First-principles data

1. fergusonite NbYO₄ (C2/c): DFT (LDA) (remark: doubtful: it includes the strain energy of another functional's geometry) formation energy -3.60 eV atom⁻¹
2. Y₂La₂GePTe₂ (Cmmm), SL with (m, n) = (3, 3): r2SCAN+SOC (remark: doubtful: it includes the strain energy of another functional's geometry) formation energy -1.54 eV atom⁻¹
3. Co4Ni4N (Pmm2), 2 + 2 superlattice: SOGGA (remark: doubtful: it includes the strain energy of another functional's geometry) formation energy 0.01 eV atom⁻¹
4. Ti2CoAl2 (I4mm): DFT (PBEsol) formation energy -0.45 eV atom⁻¹